DFT results

Heusler Co2MnGa, single bismuth impurity atom | r2SCAN (remark: it replaces Ga) | dissolution energy at saturation: 1.61 eV | volume change ΔV: 11.7 Å³ per solute atom
Heusler Co2MnSi [Fm-3m], V_Si (q = 0), Si-rich chemical potentials | r2SCAN (remark: ends as Co on Si's site beside a vacancy of Co) | defect formation energy without geometry optimisation: 5.02 eV | change in total magnetization: 2 μ_B
Sr3SbBO3 [P63/mmc], Te_Sb, at the chemical potential limit most favorable to the defect | r2SCAN with HSE06 band edges | E_f(q = +1, EF = E_VBM): -1.53 eV | E_f(q = 0, EF = E_VBM): 1.12 eV | E_f(q = -1, EF = E_VBM): 4.09 eV
tetragonal SrTiO3, vacancy-assisted diffusion of substitutional Cl on O sites, q = +3 | r2SCAN (remark: The guest and the vacancy have formal charges of one sign, so they may repel, and be kept together only by the definition; this method missed its lab check) | migration barrier in all three dimensions: 0.59 eV
alpha-SrCN2 [Pnma], (100) surface, ending in N over Sr, from the bulk band edges | HSE06 | conduction band minimum below the vacuum level: 0.47 eV
Ca6Bi2AsP [P21/c], V_Bi | HSE06 | (+3/+2) defect level above the top of the valence band: 0.45 eV | (+3/+2) defect level below the bottom of the conduction band: 0.92 eV | (+2/+1) defect level above the top of the valence band: 0.72 eV | (+2/+1) defect level below the bottom of the conduction band: 0.65 eV | (+1/0) defect level above the top of the valence band: 1.37 eV | (+1/0) defect level below the bottom of the conduction band: 0.00 eV
Os2Si3 (osmium silicide) [Pbcn], Ga_Si, crystallographic site 8d, x/a = 0.13, y/b = 0.4, z/c = 0.4 | r2SCAN with HSE06 band edges | (0/−1) defect level above the top of the valence band: 0.00 eV | (0/−1) defect level below the bottom of the conduction band: 1.42 eV
SrVHTeO6 [P21/c], (10-1) slab, top layer O, then O (out of VO), Sr (out of SrO), O (out of SrO), Te, V (out of VO), HO and O, from the bulk band edges | HSE06 | conduction band minimum below the vacuum level: 2.33 eV